When decomposition of Si₃H₈* to SiH₃SiH₂SiH₂* + H* on Ru/Si-terminated RuSi(110) in the CsCl structure type, preloaded with 14.4 Si/nm² (slab area 0.97 × 10⁻¹⁴ cm² per cell) is calculated with rev-vdW-DF2 (remark: this method missed its lab check on clean surfaces' barriers; the surface itself rearranges), the ETS − E(separately adsorbed products) is 1.15 eV.

When the reaction SiCl* → Cl* + Si* on Si-terminated NbSi2(10-12) precovered with 3.9 N per nm² (slab area 1.53 × 10⁻¹⁴ cm² per cell) is calculated with RPBE//rev-vdW-DF2 (remark: the surface itself rearranges; the layer rearranges into a lower form than its reference; the layer has a lower arrangement that the search missed; the search may have missed a lower arrangement of the layer), the ETS − E(separately adsorbed products) is 0.46 eV.

When the reaction N2O* → N2* + O* on Ir(111) precovered with 2.9 PF3 per nm² (1.03 nm² cell) is calculated with RPBE//rev-vdW-DF2, the ETS − E(separately adsorbed products) is 2.36 eV, the TS energy vs. gas-phase reactant is 0.45 eV and the change in apparent activation energy relative to the clean surface, both measured from the gas phase is 0.15 eV.

We ran optB88-vdW//rev-vdW-DF2 on the reaction SiH₂I₂* → SiHI₂* + H* on Si-terminated IrSi(011) (axes b < a < c) precovered with 5.1 F per nm² (slab area 1.57 × 10⁻¹⁴ cm² per cell) (remark: the same calculation in rev-vdW-DF2 missed its lab check on clean surfaces' barriers; the saddle is mainly another motion than the bond's breaking) and found that its ETS − E(separately adsorbed products) is 1.60 eV.

We ran rev-vdW-DF2 on WCl₆* → WCl₅* + Cl* on the Si-terminated tetragonal WSi₂(112) surface with 4.8 CH₃/nm² preadsorbed (slab area 1.24 × 10⁻¹⁴ cm² per cell) (remark: this method missed its lab check on clean surfaces' barriers; an adsorbed state may be short-lived; the barrier may be too high, as the path starts above the reactants' lowest state; the layer rearranges into a higher form than its reference, and a lower one may exist) and found that its ETS − E(separately adsorbed products) is 0.41 eV.

When the surface reaction CH₃OH(ads) + F(ads) → CH₃O(ads) + HF(ads) on Ru(0001) bearing 11.8 preadsorbed F per nm² (slab area 1.02 × 10⁻¹⁴ cm² per cell) is calculated with r²SCAN+rVV10//rev-vdW-DF2 (remark: the same calculation in rev-vdW-DF2 missed its lab check on clean surfaces' barriers; an adsorbed state may be short-lived; only an estimate, as no saddle converged), the ETS − E(separately adsorbed products) is 1.22 eV.

We ran RPBE//rev-vdW-DF2 on the reaction SiH3CH3* → SiH2CH3* + H* on Si-terminated tetragonal MoSi2(112) precovered with 1.8 C6H6 per nm² (1.65 nm² cell) (remark: an adsorbed state may be short-lived) and found that its ETS − E(separately adsorbed products) is 1.23 eV.

We ran r²SCAN+rVV10//rev-vdW-DF2 on the reaction SiHCl3* → SiHCl2* + Cl* on Si-terminated MnP-type RhSi(011) (axes b < a < c) precovered with 20.2 Rh per nm² (1.58 nm² cell) (remark: the same calculation in rev-vdW-DF2 missed its lab check on clean surfaces' barriers; the saddle is mainly another motion than the bond's breaking) and found that its ETS − E(separately adsorbed products) is 3.16 eV and its TS energy vs. gas-phase reactant is -0.96 eV.

We ran rev-vdW-DF2 on the reaction SiH2I2* → SiH2I* + I* on Si-terminated CoSi2(111) precovered with 9.0 Cl per nm² (1.12 nm² cell) (remark: this method missed its lab check on clean surfaces' barriers; the surface itself rearranges; the layer rearranges into a higher form than its reference, and a lower one may exist; may include a further rebuilding of the surface; only an estimate, as no saddle converged) and found that its ETS − E(separately adsorbed products) is 1.17 eV.

We ran RPBE//rev-vdW-DF2 on the surface reaction N₂O(ad) → NO(ad) + N(ad) on ethylbenzene-modified Mo(110) (1.7 molecules nm⁻²) (1.75 nm² cell, PhEt: ethylbenzene) (remark: the search may have missed a lower arrangement of the layer) and found that its ETS − E(separately adsorbed products) is 2.51 eV and its TS energy vs. gas-phase reactant is -1.35 eV.

We ran RPBE//rev-vdW-DF2 on SiH₂Cl₂* → SiH₂Cl* + Cl* on Br-precovered, Si-terminated TaSi₂(10-12) (7.9 Br/nm²) (slab area 1.53 × 10⁻¹⁴ cm² per cell) (remark: the surface itself rearranges; the layer rearranges into a lower form than its reference; the layer rearranges into a higher form than its reference, and a lower one may exist; an adsorbed state may be short-lived; the layer has a lower arrangement that the search missed; may include a further rebuilding of the surface; only an estimate, as no saddle converged) and found that its ETS − E(separately adsorbed products) is 1.49 eV.

When the reaction SiH3Cl* → SiH3* + Cl* on Co/Si-terminated CoSi(100) precovered with 1.9 (EtCp) per nm² (1.56 nm² cell) is calculated with rev-vdW-DF2 (remark: this method missed its lab check on clean surfaces' barriers), the ETS − E(separately adsorbed products) is 0.57 eV and the TS energy vs. gas-phase reactant is -1.28 eV.